First-principles data

At the MACE-MPA-0 (machine-learned potential) level, CaO2 (calcium peroxide) [I41/amd, #141] shows an energy difference ΔE with respect to the I4/mmm phase of 518.3 meV atom⁻¹.